Computed values

beta-Ga₂O₃ (C2/m, No. 12), W_Ga center, Ga sublattice position coordinated by 6 O atoms, mean separation 2.00 Å, total spin magnetization 0 μB (charge state +3), 1 μB (charge state +2); HISS + one-dimensional multiphonon theory with HSE06 coupling (remark: from an extrapolated curve; other routes probably dominate; depends on where the coupling is taken; such values missed their lab check badly, and real capture can be far faster); electron trapping cross-section at 300 K, direct multiphonon mechanism, trap charge +3 before capture 2.5e-20 cm²
Ru-site Mn at the commensurate RuAl(110)/TiN(111) heterointerface, N-terminated on the TiN side, 1.64 nm² of interface per solute atom, surface cell ratio 13:21, relative rotation 11.3°, residual TiN strain 1.7% / -1.2%; DFT (r2SCAN) (remark: not checked against measurements; an idealized interface, with no sites tried inside the TiN; the host has moments that may be an artifact); E_seg,FS (substitutional site in bulk RuAl, solute on the RuAl fracture surface, negative if favourable) -0.55 eV
O-vacancy defect near the interface of an amorphous HfO₂ film on amorphous SiO₂ (model #2), 1.0 Å into the amorphous HfO2 from interface 1, total charge +1, reaction: H in the O vacancy → the vacancy + H on a nearby anion; HISS (remark: one path at one site in one model; not checked against measurements); ETS − EIS 2.67 eV; ETS − EFS 0.27 eV; ΔE = E_final − E_initial 2.41 eV
the reaction OH* → H* + O* on Al/Ir-terminated IrAl(110); harmonic transition-state theory on r²SCAN+rVV10//rev-vdW-DF2 (remark: the same calculation in rev-vdW-DF2 missed its lab check on barriers); log10(kf/s⁻¹) at 200 °C 3.9; log10(kf/s⁻¹) at 300 °C 5.5; log10(kf/s⁻¹) at 400 °C 6.6; 300 °C reverse rate constant per site at unit coverages, log10(k/s⁻¹) 0.7